DFT results

compound, space group, case, theory, remark, result
rutile tin dioxide, P4₂/mnm, "carbon dopant on an oxygen site (CO), spin-polarized, total moment 0 μB at charge state 0 and 1 μB at charge state -1", hybrid DFT (HSE06), one charge is never the lowest (negative U); a lower electronic state was found; such energies were too low in their lab check, "vertical optical transition energy for electron ionization at q = -1 1.58 eV; E_em for hole capture at q = -1 (vertical, if radiative) 1.29 eV"
2H-aluminum nitride, -, "oxygen at an interstitial site (Oᵢ), spin-polarized, total moment 0 μB at charge state 0 and 1 μB at charge state -1", DD-r²SCAN, one charge is never the lowest (negative U); such values missed their lab check, "vertical optical transition energy for electron ionization at q = -1 5.15 eV; E_em for hole capture at q = -1 (vertical, if radiative) 1.50 eV"
HfZrO4, Pc, "interstitial O, net spin 0 μB at charge +2 and 1 μB at charge +1, in a metastable form at charge +2", HISS, a lower electronic state was found; one charge is never the lowest (negative U); the host also self-traps holes; such values missed their lab check, "vertical excitation energy from the VBM to the defect level, initial charge state +2 5.74 eV"
InGaZnO₄ (IGZO), P2/m, "lithium–nitrogen complex (LiZn–NO), ordered cation arrangement, O site bonded to 2 Ga and 2 Zn at 2.03 Å on average, net magnetization 1 μB (q = -1), 0 μB (q = -2)", DD-r²SCAN, the pair isn't bound at some charges; such values missed their lab check, "vertical optical transition energy for electron ionization at q = -2 2.14 eV; E_em for hole capture at q = -2 (vertical, if radiative) 1.95 eV"
anatase TiO2, I41/amd, "Sc on Ti's site, net spin 0 μB at charge +1 and 1 μB at charge 0", hybrid DFT (HSE06), the same atoms are lower as another defect; the spin is unsure; may be a broken-symmetry spin state; the host also self-traps holes; such energies were too low in their lab check, "vertical excitation energy from the VBM to the defect level, initial charge state +1 2.16 eV"
β-silicon carbide, -, "copper dopant on a silicon site (CuSi), spin-polarized, total moment 2 μB at charge state -1 and 1 μB at charge state -2", hybrid DFT (HSE06), the spin is unsure; such energies were too low in their lab check, "vertical optical transition energy for electron ionization at q = -2 0.56 eV; E_em for hole capture at q = -2 (vertical, if radiative) 1.67 eV; vertical excitation energy from the VBM to the defect level, initial charge state -1 2.21 eV"
beta-Si3N4, P63/m, "Ge on Si's site next to Hf on Si's site, net spin 1 μB at charge -1 and 0 μB at charge -2, in a metastable form at charge -2", hybrid DFT (HSE06), one charge is never the lowest (negative U); such energies were too low in their lab check, "vertical optical transition energy for electron ionization at q = -2 2.31 eV; E_em for hole capture at q = -2 (vertical, if radiative) 3.46 eV"
beta-gallium(III) oxide, C2/m, "calcium–vacancy complex (CaGa–VO), with the O site 3-coordinated by Ga (⟨d⟩ = 1.91 Å) and the Ga site 6-coordinated by O (⟨d⟩ = 2.00 Å), net spin moment 0 μ_B at q = +1, 1 μ_B at q = 0", DD-r²SCAN, one charge is never the lowest (negative U); such values missed their lab check, vertical optical transition energy for electron ionization at q = 0 3.53 eV